A neutral zinc-on-titanium antisite defect ($\mathrm{Zn_{Ti}}$) in Nb1 Ti2 Zn1 (P4/mmm) (32-atom supercell) was studied in r²SCAN, where its DOS within ~0.4 eV of E$_F$ equals 0.964 states/eV per atom. A neutral cobalt vacancy ($\mathrm{V_{Co}}$) in Co1 Ir2 Mo1 (Amm2) (32-atom supercell) was studied in r²SCAN, where its DOS within ~0.4 eV of E$_F$ equals 0.631 states/eV per atom, its spin polarisation of the electronic states near the Fermi level equals 4.10 %, its total magnetic moment per cell equals 8.753 μ_B and its maximum site-projected spin moment equals 1.635 μ_B. Hf substituting for Y in YNiIn (P31m) (1 in 9) was studied in HSE06, where its DOS within ~0.4 eV of E$_F$ equals 0.507 states/eV per atom. A neutral Zr-on-Pd antisite (site 2 of 5) in ZrPd14In (P4/mmm) (32-atom cell) was studied in LDA, where its DOS within ~0.4 eV of E$_F$ equals 0.921 states/eV per atom. Within rVV10, Nb1 Se1 Sn1 Te3 (Pm) is found to have a DOS within ~0.4 eV of E$_F$ of 0.530 states/eV per atom, a G$_{VRH}$ of 14.76 GPa, a Young's modulus (Voigt–Reuss–Hill average) of 37.62 GPa and a ν$_H$ of 0.274. Within PBEsol, a neutral scandium vacancy ($\mathrm{V_{Sc}}$) in Bi2 Fe1 Sc3 Zr3 (P$\bar{6}$2m) (27-atom supercell) is found to have a DOS within ~0.4 eV of E$_F$ of 1.101 states/eV per atom. Mo3 Se5 Te3 Ti1 (P1) was studied in r²SCAN, where its DOS within ~0.4 eV of E$_F$ equals 0.361 states/eV per atom. La substituting for Hf in Co2HfSi2 (I4/mmm) (1 in 5) was studied in PBEsol, where its DOS within ~0.4 eV of E$_F$ equals 0.593 states/eV per atom. Within OFR2, D8m pentamolybdenum trisilicide is found to have a DOS within ~0.4 eV of E$_F$ of 0.651 states/eV per atom. Within r2SCAN+SOC, tin at the silicon position ($\mathrm{Sn_{Si}}$) in La1 Pd1 Si1 (P6$_3$/mmc) (1 in every 8 substituted) is found to have a DOS within ~0.4 eV of E$_F$ of 0.715 states/eV per atom. Within AM05, Na1 Po1 S1 Se1 (F222) is found to have a DOS within ~0.4 eV of E$_F$ of 0.232 states/eV per atom. Ti substituting for V (8-fold site) in V5W4 (I4/mmm) (1 in 15) was studied in MVS, where its DOS within ~0.4 eV of E$_F$ equals 1.003 states/eV per atom. A neutral ruthenium vacancy ($\mathrm{V_{Ru}}$) (site 3 of 3) in Al4 Cu1 Ru3 (P4/mmm) (32-atom supercell) was studied in HSE06, where its DOS within ~0.4 eV of E$_F$ equals 0.229 states/eV per atom. Within r2SCAN+SOC, C2 Hf3 N3 Zr2 (C2/m) is found to have a DOS within ~0.4 eV of E$_F$ of 0.215 states/eV per atom. Within optB88-vdW, Fe substituting for Co in LaRh2CoB (P2/m) (1 in 6) is found to have a DOS within ~0.4 eV of E$_F$ of 0.648 states/eV per atom, a spin polarisation of the electronic states near the Fermi level of -49.06 %, a total magnetic moment per cell of 5.416 μ_B and a maximum site-projected spin moment of 2.032 μ_B. Hf2 Si1 Zn1 (P$\bar{1}$) was studied in PBEsol, where its DOS within ~0.4 eV of E$_F$ equals 0.569 states/eV per atom.